DFT results

compound; symmetry; method; remark; result
Sc4ZnCd3Sn4; Imm2; rev-vdW-DF2; doubtful: it includes the strain energy of another functional's geometry; ΔEf -0.37 eV per atom
CaPbF4; No. 123; rMS-RPBEl; -; enthalpy of mixing ΔH_mix from the Fm-3m end members CaF2 and PbF2 14.64 meV per atom